According to PBEsol, a thin (0001)-oriented layer of Gd2 O3 (about 12 Å thick) has a largest local spin magnetic moment μ_spin of 6.777 Bohr magnetons.
At the PBEsol level, Cr6 Pt1 Rh5 (#71) (remark: doubtful: the run may have ended in a false, metastable or unconverged electronic or spin state) shows a largest local spin magnetic moment μ_spin of 1.231 Bohr magnetons.
At the LDA level, Cl1 Cr2 I1 Se2 (#25) shows a largest local spin magnetic moment μ_spin of 3.346 Bohr magnetons.
At the rVV10 level, a sheet of VPt3S3Se5 (Cm) (1 layer) shows a largest local spin magnetic moment μ_spin of 1.085 Bohr magnetons.
According to HSE06, a neutral vacancy on the Sb sublattice (V_{Sb}) in Ag1 Rb5 Sb2 (#166) (32-atom cell) has a largest local spin magnetic moment μ_spin of 0.074 Bohr magnetons.
According to LDA, a substitutional Te impurity at the Nb site (Te_{Nb}) in tetragonal YNbO4 (#88) (25% Te) (remark: doubtful: the cells may differ in a second way, such as a distortion that only some of them made, so their differences needn't come from the stated change) has a largest local spin magnetic moment μ_spin of 0.193 Bohr magnetons.
According to HSEsol, CuMoO4-III (P-1) (remark: not the ground state) has a largest local spin magnetic moment μ_spin of 0.763 Bohr magnetons.
At the r2SCAN level, the (11-20) surface of Cl6 Mn1 Sn1 Tl2 (#148) (14.8 Å film) (remark: not the ground state; doubtful: the result may have an error that comes from the set-up or the analysis) shows a largest local spin magnetic moment μ_spin of 4.502 Bohr magnetons.
According to r2SCAN, the (010) surface of In2MnZr2S6 (C2/m) (5.4 Å film) (remark: not the ground state) has a largest local spin magnetic moment μ_spin of 3.925 Bohr magnetons.
According to HISS, a neutral vacancy on the F sublattice (V_{F}) (site 1 of 6) in Cs1 F6 Ga1 Sn1 (#1) (27-atom cell) (remark: doubtful: differences from other cells or methods may come from unequal k-meshes, smearings or other settings) has a largest local spin magnetic moment μ_spin of 0.109 Bohr magnetons.
At the PBEsol level, Cr1 K1 O2 (#194) (remark: not the ground state) shows a largest local spin magnetic moment μ_spin of 2.571 Bohr magnetons.
At the r²SCAN+rVV10 level, Cl3 Mn1 Na1 (#148) shows a largest local spin magnetic moment μ_spin of 4.518 Bohr magnetons.
According to r²SCAN+SOC, Ir2 O6 Y1 (#162) (remark: not the ground state) has a largest local spin magnetic moment μ_spin of 0.772 Bohr magnetons and a maximum absolute site-resolved orbital moment m_orb of 0.217 Bohr magnetons.
At the r²SCAN+rVV10 level, Ca1 Mn1 Se3 Sr1 (#63) (remark: not the ground state) shows a largest local spin magnetic moment μ_spin of 4.314 Bohr magnetons.
According to HSE06, the (100) surface of K2 O4 Os1 Rb1 (#119) (15.8 Å film) has a largest local spin magnetic moment μ_spin of 0.421 Bohr magnetons.
According to HISS, the (001) surface of O4 V1 W1 (#113) (11.1 Å film) has a largest local spin magnetic moment μ_spin of 1.932 Bohr magnetons.